DLPNO-CCSD(T)/CBS//B3LYP-D4 plus ωB97M-V/SMD solvation with no outer waters and a literature proton hydration energy gives the aqueous equilibrium [CoCl2(H2O)4]⁺ ⇌ [CoCl2(OH)(H2O)3] + H⁺ (remark: the same calculation in ωB97M-V/SMD missed its lab check; the method's mean absolute error on like measurements is 4.4 log units; a closed shell was kept, though an open one is lower; a large T1 diagnostic) a negative base-10 logarithm of the acid dissociation constant at 25 °C of -0.1.
r²SCAN gives interstitial O at the coincidence interface of tetragonal MoSi2(110) with β-Si3N4(0001) (site of lowest segregation energy, one solute atom per 0.53 nm², near-coincidence match of 3:1 surface cells, in-plane rotation 29.9°, misfit accommodated by straining Si3N4 3.1% and 2.8%) (remark: an idealized interface, with no sites tried inside the Si3N4) a distance from the O solute to the nearest Si atom of 1.70 Å, a distance from the O solute to the nearest Mo atom of 2.30 Å, a Bader charge of the O solute of -1.61 e and an atomic volume of the O solute (Voronoi) of 12.4 Å³.
HSE predicts that trivalent Si center back-bonded to two Si atoms and one O atom near the interface of Si(001)/SiO2/HfO2 (0.5 Å into the Si from interface 4, the lower (001) face of Si against SiO2, total charge +1, reaction: Si-H + H on an anion → bare Si + H2) (remark: one path at one site in one model; the reactants have a lower arrangement; this method missed its lab check) has an energy of the initial state with respect to a lone neutral dangling bond, a free H2 molecule and a hole at the Si VBM of -0.69 eV.
LAK ΔSCF on r²SCAN geometries gives an In atom (with a share of the trapped electrons; neighbours O at 2.18, 2.18, 2.22, 2.28 and 2.46 Å; nearest metal Zn at 2.89 Å; 3.85 Å from the defect) at interstitial H (charge -1; as a hydroxyl; nearest metals Ga at 2.3 Å, Zn at 2.4 Å, Zn at 2.7 Å, Ga at 2.8 Å and In at 2.9 Å) in low-density amorphous InGaZnO4 (5.53 g/cm³) (remark: not checked against measurements; a learned potential made the glass; metals trap two of the electrons, and in HSE06 such forms are almost never as stable as charge +1; without the cell's charged background, about 0.2 eV higher per unit of positive charge) an In 3d core-level binding energy shift relative to the In average in the defect-free film of -0.18 eV.
r²SCAN+rVV10 gives a surface Zr atom (bonded to 3 F and 4 O; 2.7 Å below the surface's top heavy atom; one of 3 alike) of fluorinated monoclinic ZrO2(-111) surface (18.0 F/nm²) (remark: the surface is metastable, as it has a lower form) a shortest Zr–F bond length of 2.02 Å, a maximum Zr–F bond length of 2.20 Å, a shortest Zr–O bond length of 2.07 Å and a maximum Zr–O bond length of 2.14 Å.
r²SCAN predicts that Ca/Sn co-substituted wurtzite GaN with cation-site fractions of 16.7% Ca and 16.7% Sn (fully relaxed, single Ga32Ca8Sn8N48 SQS) (remark: not checked against measurements) has a cell length a of 3.337 Å and a unit-cell parameter c of 5.365 Å.
r²SCAN predicts that the Mo_Al-H_i pair in Al (Fm-3m) (108-site supercell, pair separation 1.77 Å, 3 common host neighbors, H coordinated by 3 Al) has an excess relaxation volume of the pair over the two separated defects combined of 0.2 Å³, a maximum displacement d_max of the host atoms of 0.13 Å, a Bader charge on Mo of -1.45 e, a minimum Mo-Al distance of 2.78 Å, an off-centre shift of molybdenum relative to its lattice site of 0.00 Å and a Bader charge on H of -1.05 e.
r²SCAN+rVV10 gives the reaction Ru(C6H6)(chd) → Ru(chd)* + C6H6* (Ru(C6H6)(chd) = (benzene)(1,3-cyclohexadiene)ruthenium) on Ru (0001), bare (simulation cell cross-section 1.01 nm²) (remark: not checked against measurements) a reaction energy to the adsorbed products, relative to the separated reactants of -4.12 eV.
rev-vdW-DF2 gives the band of the O-H stretch of hydrogen-bonded OH bonded to three La (one mode per cell) on hydroxylated hexagonal La2O3(0001), with 10.0 OH per nm² (1.2 nm² cell) (remark: such values missed their lab check in r2SCAN+rVV10; one of several forms of this termination) a harmonic wavenumber of 2946 cm-1.
ωB97X-D3(BJ) gives gaseous SiHI2NHNH2 a molecular dipole moment of 0.93 D.
ωB97M-V//r²SCAN+rVV10 predicts that NF3 on the 2×1 reconstructed Si(100) surface terminated by one H per dimer atom (coverage 0.85 per nm², reacted: split into NF (on Si) and 2 × F (on Si), 2 F-N bonds opened) (remark: not checked against measurements; other products may be lower) has an adsorption energy of the reacted state relative to the gas-phase molecule (negative if exothermic) of -7.43 eV.
r²SCAN-D4/SMD//B3LYP-D4 predicts that the attack by water, facilitated by aqueous H2PO4⁻, that cleaves the Si–N linkage of a Si(NH2)3-NH2 cluster representing silicon nitride (with 3 extra explicit water molecules and 1 M etchant, via an associative route) (remark: this method missed its lab check; the change with temperature is unreliable; ωB97M-V's Si-N barriers are far below those from measured etch rates) has a log₁₀(k_TST/s⁻¹) per bond (80 °C, [etchant] = 1 M) of 1.6 and a log₁₀(k_TST/s⁻¹) per bond (160 °C, [etchant] = 1 M) of 3.7.
GGA-PBEsol gives S substituting for Ni at the metastable form of the coincidence interface of Si-terminated NiSi2(111) with N-terminated TiN(111) (one solute atom per 0.88 nm², matched at 7:12 surface cells, rotated by 10.9°, TiN strained by -2.8% and -2.8%) (remark: not checked against measurements; an idealized interface, with no sites tried inside the TiN; the clean interface may be only metastable) a min E_seg vs. substitutional solute in bulk NiSi2 (E_seg < 0: segregation favored) of -3.08 eV.
ωB97M-V//ωB97X-D3(BJ) predicts that the gas-phase dissociative ionization e⁻ + Si(OH)(OEt) → Si(OH)⁺ + OEt + 2 e⁻ (remark: not checked against measurements; a structure keeps a stray imaginary mode) has a thermodynamic threshold energy at 0 K of 11.23 eV.
r²SCAN+rVV10 gives HfO2 in the tetragonal P42/nmc phase with 12.5% indium and 12.5% niobium substitution on the cation sublattice (fully relaxed, single Hf24In4Nb4O64 SQS) (remark: the tetragonal cell is distorted, and is tetragonal only on average) an average Z*_Born(In) of 3.64 e, an average Z*_Born(Hf) of 5.27 e, an average Z*_Born(Nb) of 6.01 e and an average Z*_Born(O) of -2.58 e.
DLPNO-CCSD(T)/CBS//B3LYP-D4 plus ωB97M-V/SMD solvation predicts that the aqueous process yielding P(O)(OH)2(OInCl2(H2O)) + PH3 from H3PO4 + InCl2(PH2)(H2O) (1 M undissociated species in pure water, implicit solvent only) (remark: checked against only a few measurements) has a G(products) − G(reactants) at 25 °C of -10.7 kJ mol⁻¹.
HISS + transition-state theory with r²SCAN prefactors gives O-site vacancy in amorphous quaternary In–Ga–Zn–O, In:Ga:Zn = 5:1:3 (168-atom supercell, sample 2) (remark: a learned potential made the glass; not checked against measurements; the highest saddle's energy is only estimated; corrected for the glass's own relaxation) a log₁₀ D_q (cm² s⁻¹), q = +2, at 100 °C of -19.4, a log₁₀ D_q (cm² s⁻¹), q = +2, at 200 °C of -15.6, a log₁₀ D_q (cm² s⁻¹), q = +2, at 300 °C of -13.1 and a log₁₀ D_q (cm² s⁻¹), q = +2, at 400 °C of -11.5.
r²SCAN predicts that the Σ5 (310)[001] symmetric tilt GB in CsCl-type RuAl with Ru on Al sites (GB solute coverage = 3.55 atoms nm⁻²) has a shortest Ru–Al interatomic distance of 2.41 Å, a d_min(Ru-Ru) of 2.58 Å, a Bader charge of the Ru solute of -0.78 e and an increase in normal expansion over the pure, solute-free grain boundary of -0.01 Å.
r²SCAN+rVV10 predicts that Al single atom on pristine 1T-phase TiS2 monolayer, free-standing (remark: this method missed its lab check) has a binding energy at the global-minimum site with respect to the free atom, positive if bound of 3.54 eV, an E_TS − E_free atom for penetration through the sheet of -1.34 eV, an E_f at the lowest-energy site (μ_Al = bulk Al) of 0.20 eV and an energy of the penetration transition state referenced to bulk Al of 2.39 eV.
optB88-vdW//rev-vdW-DF2 predicts that the reaction 27/2 Mo3Si(s) + Mo((CH3)3CN)2(N(CH3)2)2(g) → 7/2 Mo5Si3(s) + Si3N4(s) + 12 Mo2C(s) + 15 H2(g) (remark: this method missed its lab check, putting depositions too far uphill) has a ΔE_elec of reaction of -4.35 eV, a free energy change of the reaction at 200 °C, 1 bar of each gas of -15.30 eV, a free energy change of the reaction at 300 °C, 1 bar of each gas of -16.87 eV and a free energy change of the reaction at 400 °C, 1 bar of each gas of -18.48 eV.
LC-ωPBE-D3(BJ)/SMD//B3LYP-D4 with no outer waters and a literature proton hydration energy predicts that the aqueous half-reaction [Ir(OH)6]²⁻ + e⁻ ⇌ [Ir(OH)6]³⁻ (remark: the same calculation in ωB97M-V/SMD missed its lab check; the method's mean absolute error on like measurements is 0.44 V) has an E⁰ vs. standard hydrogen electrode of -1.03 V.
B2GP-PLYP-D3(BJ)//ωB97X-D3(BJ) gives the gas-phase dissociative ionization e⁻ + BFBr2 → BFBr⁺ + Br + 2 e⁻ (remark: not checked against measurements) a thermodynamic threshold energy at 0 K of 11.91 eV.
LC-ωPBE-D3(BJ)/SMD//B3LYP-D4 with no outer waters predicts that the aqueous equilibrium [Zn(H2O)6]²⁺ + C2H3O3⁻ ⇌ [Zn(C2H3O3)(H2O)4]⁺ + 2 H2O (ligand, in any protonation state: glycolate) (remark: the same calculation in ωB97M-V/SMD missed its lab check; the method's mean absolute error on like measurements is 8.8 log units) has a log K for binding at 25 °C of 6.1.
transition-state theory on RPBE//r²SCAN+rVV10 predicts that the etch step (*N)2(*NH)SiF + H2O(g) → (*N)2SiF(OH)···*NH2 (H2O adding across the Si-N back bond (to *NH); biaxially strained by +2%) on β-Si3N4(0001) with 6.0 NH2 and 6.0 NH per nm² (1.56 nm² cell) (remark: r2SCAN+rVV10 missed its lab check on barriers) has a log10 of the forward rate per vacant site (s⁻¹) from the gas at a reactant partial pressure of 1 Torr and 25 °C of -29.2, a log10 of the forward rate per vacant site (s⁻¹) from the gas at a reactant partial pressure of 1 Torr and 250 °C of -16.0, a log10 of the forward rate per vacant site (s⁻¹) from the gas at a reactant partial pressure of 1 Torr and 600 °C of -8.9 and a decadic logarithm of the barrier-crossing rate constant in s⁻¹ from the adsorbed state at 25 °C of -21.3.